Calculated properties

crystal, symmetry, system, theory, remark, result
ZrHfSi2O8, "Cm, monoclinic", using the HfZrTi2O8 cell parameters, PBEsol, -, hole mass (harmonic mean over directions) 2.947 m_e
In2B3N5, I-4m2, at 2 GPa, r²SCAN, doubtful, hole mass (harmonic mean over directions) 0.512 m_e
BaSrCl4, P4/mmm, +2.4% biaxial strain in the (110) plane, TASK, -, hole mass (harmonic mean over directions) 1.237 m_e
In4SiO8, "C2/m, monoclinic", under 16 GPa pressure, WC, doubtful, hole mass (harmonic mean over directions) 4.667 m_e
CdMgSe2, "P-4m2, tetragonal", using the MgCdS2 cell parameters, GLLB-SC, -, hole mass (harmonic mean over directions) 0.475 m_e
C12H28NiP2Se4, "P21/c, monoclinic", -, r²SCAN, doubtful, hole mass (harmonic mean over directions) 8.970 m_e
C14H16N2Se6, "P-1, triclinic", under 4 GPa pressure, HSE06+D3(BJ), doubtful, hole mass (harmonic mean over directions) 1.566 m_e
MgMnTeO6, P312, at 6 GPa, LDA, not the ground state, hole mass (harmonic mean over directions) 2.777 m_e; largest spin moment on one atom 2.549 μB
In3Sc2N5, C2/m, "+3% uniaxial strain along [001], other dimensions held", r²SCAN, -, "hole mass (harmonic mean over directions) 0.475 m_e; energy relative to the unstrained cell 12.37 meV/atom; uniaxial stress, positive in tension 11.08 GPa"
BaIn2O4, I4/mmm, on the lattice of SrIn2O4, TASK, -, hole mass (harmonic mean over directions) 1.420 m_e
C6H3Cl3, "C2/c, monoclinic", -, r2SCAN+D3(BJ), -, hole mass (harmonic mean over directions) 1.955 m_e
C4H7BrINTe2, "Cc, monoclinic", under 9 GPa pressure, PBEsol, -, hole mass (harmonic mean over directions) 1.391 m_e